Calculated properties

[r2SCAN] diamond cubic Si (Fd-3m), Ga on Si's site next to In on Si's site, net spin 1 μB at charge -1 and 0 μB at charge -2 (remark: the pair isn't bound at some charges; one charge would lose its carrier to a band; such barriers missed their lab check, and real ones can be far lower): classical capture barrier from the configuration-coordinate curves (electron capture at charge -1) = 0.10 eV, Marcus capture barrier (electron capture at charge -1) = 0.10 eV, Marcus capture barrier (hole capture at charge -2) = 0.89 eV
[r²SCAN ΔSCF on r²SCAN+rVV10 geometries] bare In0.5Ga0.5As(110), O atom (bonded to Mo, and to Ga of the surface) of intact adsorbed MoO2Cl2, coverage 0.69 per nm² (remark: not checked against measurements; the alloy is an ordered stand-in; less sure, as electrons probably drifted into a level that the hole pulls down): core-level O 1s binding-energy shift (relative to O bonded to Mo in gaseous MoO2Cl2) = -2.51 eV, final-state (screening) part of the O 1s shift (relative to O bonded to Mo in gaseous MoO2Cl2) = -2.46 eV
[harmonic transition-state theory on r²SCAN+rVV10//rev-vdW-DF2] Al(CH₃)₂Cl(ads) → Al(CH₃)₂(ads) + Cl(ads) on Al₃Ta(110) (Al termination, C precoverage 8.6 nm⁻²), cell cross-section 1.4 nm^2 (remark: the same calculation in rev-vdW-DF2 missed its lab check on clean surfaces' barriers; the surface itself rearranges; an adsorbed state may be short-lived; it may split as it lands; the layer has a lower arrangement that the search missed; may include a further rebuilding of the surface; further bonds break past the saddle): log10 of the forward rate constant in s⁻¹ (200 °C) = 7.1, log10 of the forward rate constant in s⁻¹ (300 °C) = 8.2, log10 of the forward rate constant in s⁻¹ (400 °C) = 8.9
[DD-PBE0 on HSE06 geometries] OZn, F(O)–Ag(Zn) center, charge +1, spin 1/2, about Cs symmetry, nucleus: Ag with 3 O at 2.05 to 2.14 Å, part of the defect and with the most spin (remark: transition-metal guests' couplings missed their lab check; the orbital term is left out, and may be large): isotropic ¹⁰⁷Ag hyperfine coupling a = 75.5 MHz, axial ¹⁰⁷Ag hyperfine coupling b (A∥ = a + 2b) = 27.7 MHz
[ωB97M-V//ωB97X-D3(BJ)] pre-abstraction complex for MoBr₄ + SiCl₃ → MoBr₃ + SiBrCl₃ (gas phase), S = 3/2 (remark: not checked against measurements): enthalpy at 298 K relative to the separated reactants = -54.9 kJ/mol
[rev-vdW-DF2] α-cristobalite SiO2(101) with 4.9 single silanols per nm², band of the Si-O stretch of OH bonded to Al and Si (one mode per cell) at the reacting site before the step Al-O-H* + Hf(NMe2)4 → Al-O-Hf(NMe2)3* + HNMe2 (earlier: AlMe3 monomer binds at O-H and loses Me as CH4, then H2O replaces the grafted group's Me with OH, releasing CH4 (twice)), 1.6 nm² cell (remark: not checked against measurements; less sure, as it couples to atoms that were held): infrared intensity (per cell, field normal to the surface) = 18 km/mol
[HSE06] baddeleyite (O₂Zr), Si(Zr)–Mg(Zr) center, charge -1, spin 1/2, about C1 symmetry, nucleus: O with 2 Zr at 2.09 to 2.15 Å, with the most spin (remark: this charge is never the stable one): net p spin on the atom (in its PAW sphere) = 0.691 electrons
[r²SCAN on HSE06 geometries] rutile O₂Ti, Ru(Ti), charge -1, spin 1/2, about D2h symmetry, nucleus: Ti with 6 O at 1.94 to 2.01 Å, 3.57 Å from the atom with the most spin, mean of 4 alike (remark: hardly checked against measurements for such a metal; in a test radical the isotropic part was over 25% off the all-electron value): isotropic ⁴⁷Ti hyperfine coupling a = 0.53 MHz, axial ⁴⁷Ti hyperfine coupling b (A∥ = a + 2b) = 0.20 MHz
[RPBE on r²SCAN geometries] WSi2 (I4/mmm), Sc on Si's site, rich limits set by the pure elements or spontaneous vacancies, ignoring other compounds (remark: not checked against measurements; may not be converged with the cell's size): solution energy (W-rich, Sc from bulk Sc) = 0.78 eV, solution energy (Si-rich, Sc from bulk Sc) = 1.24 eV
[HSE06] C_O defect near the interface between amorphous Al₂O₃ and the amorphous InGaZnO₄ beneath it, 1.2 Å deep in a-InGaZnO₄, measured from interface 1 (remark: one site in one model; shallow levels aren't counted; includes a wider rearrangement of the stack; its depth differs with its charge): stable charge with the Fermi level at the VBM of amorphous InGaZnO4 = 6 e, stable charge with the Fermi level at the CBM of amorphous InGaZnO4 = 4 e
[RPBE//rev-vdW-DF2] the reaction HF* + O* → OH* + F* on Pt(111) (remark: not checked against measurements): reaction energy (each species adsorbed separately) = 0.63 eV
[r²SCAN ΔSCF on r²SCAN+rVV10 geometries] pristine AlN(101̄0), C atom (bonded to 2 H, N and C; C-N 1.51 Å, C-C 1.52 Å) of intact adsorbed Hf(NEtMe)4, surface coverage 0.59 nm⁻² (remark: its lab check passed, but had no case like this; partly dissociated, with a bond stretched by over 18%; at best metastable, as a reacted form is lower): core-level C 1s binding energy (from the vacuum level of the adsorbate-free surface, calibrated to one measured line) = 290.23 eV
[HSE06] α-Al2O3 (R-3c), F on O's site, net spin 0 μB at charge +1 and 1 μB at charge 0 (remark: one charge is never the lowest (negative U); from an extrapolated curve; such barriers missed their lab check, and real ones can be far lower): classical capture barrier from the configuration-coordinate curves (electron capture at charge +1) = 0.53 eV, Marcus capture barrier (electron capture at charge +1) = 0.55 eV
[r2SCAN] amorphous 1:4:1 indium-gallium-zinc oxide, In atom (bonded to 4 O; to 5 O without the defect; 3.95 Å from the defect) at an O vacancy holding two H (charge +2; as one H on metal and a hydroxyl; the missing O was bonded to 3 Ga; nearest metals Ga at 1.5 Å, Zn at 2.9 Å, Ga at 3.0 Å, Ga at 3.0 Å and Ga at 3.0 Å) (remark: not checked against measurements; a learned potential made the glass; includes a lasting rearrangement of the glass; without the cell's charged background, about 0.2 eV higher per unit of positive charge; with the core hole its sign may differ): initial-state In 1s binding-energy shift (relative to its element's mean in the defect-free film) = 0.29 eV, initial-state In 1s binding-energy shift (relative to the same atom without the defect) = 0.08 eV
[PBEsol on rescaled r²SCAN geometries] CoSi (P2₁3, No. 198), Brᵢ, lowest-energy site, Br coordinated by 3 Co and 3 Si, host Co atoms pushed off their lattice sites, referenced to Br₂ gas (remark: not checked against measurements; the small cell strains the interstitial, raising its energy): solution energy (without zero-point energy) = 10.23 eV, solution energy (with zero-point energy from r2SCAN) = 10.27 eV
[harmonic transition-state theory on rev-vdW-DF2] reaction Mo(C6H6)2* + O* → Mo(C6H6)* + cyclo[CH(O)CHCHCHCHCH]* on Mo(110) precovered with 4.6 O per nm², cell cross-section 1.75 nm^2 (remark: this method missed its lab check on clean surfaces' barriers; the path may rise further; only an estimate, as no saddle converged; may be too fast, as any rise to the separated fragments isn't counted): log10 of the forward rate constant in s⁻¹ (200 °C, per site at unit coverages) = -1.5, log10 of the forward rate constant in s⁻¹ (300 °C, per site at unit coverages) = 0.8, log10 of the forward rate constant in s⁻¹ (400 °C, per site at unit coverages) = 2.4
[HSE06] Se at the S position paired with a vacancy of S across the layer in a free-standing 2H-WS₂ monolayer (remark: not checked against measurements): formation energy when neutral (from solid Se and α-S) = 3.52 eV
[r²SCAN+rVV10//rev-vdW-DF2] dissociation of adsorbed SiHC(CH₃)(NCH₃)₂ into adsorbed SiC(CH₃)(NCH₃)₂ and H on Ni/Si-terminated NiSi(010) (b < a < c setting) (remark: not checked against measurements; the surface itself rearranges; a pose that displaces a surface atom is lower): reaction energy (each species adsorbed separately) = -0.15 eV
[HSE06] an O vacancy with 2 N in place of 2 O beside it near the interface of Al2SiO5 on GaN(0001), 0.8 Å into the amorphous Al2SiO5 from interface 1, the Ga face, (0001), of GaN against Al2SiO5 (remark: one site in one model; its depth differs with its charge; this method missed its lab check): isotropic Ga-69 hyperfine coupling of the atom with the most spin (charge state -1) = 2642.8 MHz
[rev-vdW-DF2] N in a subsurface interstitial site below the mixed Si–Ti terminated (131) face of C54-phase TiSi₂, a < b < c, areal density 1.4 N nm⁻², lowest-energy site no deeper than 2.15 Å: vibrational frequency of N in the fixed host (lowest of three modes) = 270 cm⁻¹, vibrational frequency of N in the fixed host (middle of three modes) = 388 cm⁻¹, vibrational frequency of N in the fixed host (highest of three modes) = 717 cm⁻¹
[HSE06-D3(BJ)//r²SCAN+rVV10] (0001)-oriented beta-Si₃N₄ with surface concentrations of 6.0 NH₂/nm2 and 6.0 NH/nm2, reaction N-H* + SnMe(NMe2)3 → N-SnMe(NMe2)2* + HNMe2 (first ligand exchange), slab area 1.50 nm² per cell: calculated gap of the thin slab with its surface states (before the step) = 4.14 eV, highest occupied level of the slab (before the step, relative to vacuum) = -4.86 eV, lowest unoccupied level of the slab (before the step, relative to vacuum) = -0.73 eV, calculated gap of the thin slab with its surface states (at the transition state) = 3.96 eV, calculated gap of the thin slab with its surface states (after the step, with any gaseous product gone) = 4.06 eV, highest occupied level of the slab (after the step, with any gaseous product gone, relative to vacuum) = -4.93 eV
[r²SCAN+rVV10] hydroxylated monoclinic HfO2(001), with 7.6 bridging OH per nm², reaction O-AlMe2* + H2O → O-AlMe(OH)* + CH4 (co-reactant's ligand exchange; following O-H* + AlMe3 → O-AlMe2* + CH4; the grafted Al is bonded to two O and one OH of the surface), 1.06 nm² cell (remark: not checked against measurements): adsorption energy before reaction (negative if bound) = -1.14 eV, reaction energy (from the separated reactants to the separated products) = -1.61 eV, reaction energy (from the separated reactants to the separated products, at the best site found) = -2.58 eV, reaction energy (from the separated reactants to the adsorbed products, before desorption) = -1.87 eV, desorption energy of the gaseous product = 0.27 eV
[a mean-field microkinetic model on r²SCAN+rVV10//rev-vdW-DF2 (worse than guessing on published processes)] thermal MoBr₄/SiCl₄/H₂ ALD of MoSi₂ on tetragonal MoSi₂(110) with Mo/Si termination, doses: 10 Pa for 2 s then 100 Pa for 10 s then 100 Pa for 10 s, with 5 s purges (remark: this model missed its lab check; growth from the precursor alone may be false; self-limited growth, off the film's composition; the outcome rests on a by-product's vapour pressure, which is very unsure): net Mo growth per cycle (400 °C) = 1.7 atoms/nm², net Si growth per cycle (400 °C) = 0.13 atoms/nm²
[RPBE] Cl GB diffusion in fcc Rh (along the Σ3(111)[11̄0] STGB) (remark: the same calculation in r2SCAN missed its lab check): energy of the substitutional Cl above the most stable state of Cl there = 0.00 eV, energy of the pair of substitutional Cl and a vacancy on Rh sites above the most stable state of Cl there = 0.26 eV, energy of the Cl interstitial or interstitialcy above the most stable state of Cl there = 2.29 eV
[HSE06+D3(BJ)] interstitial oxygen near the interface between amorphous HfO₂ and monolayer MoS₂, 0.0 Å into the monolayer MoS2 from interface 2, bonded to 1 Hf + 1 S at charge 0, bonded to 1 Hf + 1 S at charge -2 (remark: one site in one model; shallow levels aren't counted; includes a wider rearrangement of the stack): stable charge with the Fermi level at the VBM of monolayer MoS2 = 0.00 e, stable charge with the Fermi level at the CBM of monolayer MoS2 = -2 e
[HSE06+D3(BJ)//r²SCAN+rVV10] Mg 2-mer on monolayer hexagonal BN, minimum-energy configuration found, non-reacted with the surface (remark: the same calculation in r2SCAN+rVV10 missed its lab check): binding energy per atom against isolated adatoms (positive if bound) = 0.09 eV, energy to detach one atom as an isolated adatom = 0.17 eV, binding energy per atom against free atoms (positive if bound) = 0.35 eV
[r²SCAN ΔSCF on r²SCAN+rVV10 geometries] hydroxylated β-Ga2O3(010), with 5.8 terminal OH and 5.8 bridging OH per nm², surface O atom (bonded to Mo of the adsorbate; accepting an H bond from O; 1.6 Å above the adsorbate-free surface's top heavy atom) beside reacted MoF6 (split into F5MoO (with O from the slab, on Ga) and F (on Ga)), coverage 0.73 per nm² (remark: its lab check passed, but had no case like this; other products may be lower): core-level O 1s binding energy (from the vacuum level of the adsorbate-free surface, calibrated to one measured line) = 536.65 eV, core-level O 1s binding-energy shift (relative to the substrate's own line) = 0.91 eV, initial-state part of the O 1s shift (relative to the substrate's own line) = 0.86 eV, final-state (screening) part of the O 1s shift (relative to the substrate's own line) = 0.05 eV
[TASK on r²SCAN geometries] GaAlAs2 (P-4m2) with Zn on 12.5% of the Ga sites (1.4×10²¹ cm⁻³), ordered alloy, periodic array of neutral dopants, at the undoped r2SCAN lattice, no spin-orbit coupling (remark: not checked against measurements): Fermi level below the valence band edge (undoped host with as many holes in jellium) = 0.294 eV
[r²SCAN+rVV10] a 4-atom In cluster on bare Ge(100), with buckled dimers (p(2×2)), lowest flat-lying form: shortest In-In distance within the cluster = 2.95 Å, shortest distance to a surface Ge atom = 2.75 Å, net Bader charge on the cluster = 1.34 e, net Hirshfeld spin moment on the cluster = 0.0 μB, adhesion energy against the free cluster frozen in this shape (positive if bound) = 7.72 eV
[DD-r²SCAN] 4H-SiC (P63mc), B on Si's site next to interstitial C, in its lowest form at each charge (remark: not checked against measurements): lowest principal value of the elastic dipole (positive if it expands the crystal) (charge +1, Fermi level at the valence band top) = -7.9 eV, middle principal value of the elastic dipole (positive if it expands the crystal) (charge +1, Fermi level at the valence band top) = -4.5 eV, highest principal value of the elastic dipole (positive if it expands the crystal) (charge +1, Fermi level at the valence band top) = 21.9 eV
[r2SCAN] bixbyite In2O3 (Ia-3), Al on In's site next to Zn on In's site, charge -1, on the In site with 6 O at 2.18 Å and the In site with 6 O at 2.13 to 2.23 Å, atom: Al with 6 O at 1.92 to 2.03 Å, part of the defect: Bader charge of Al (ground state) = 2.52 e
[ωB97X-D3(BJ)] gaseous AlH(CH3C(O)O)(CH3): dipole moment = 2.63 D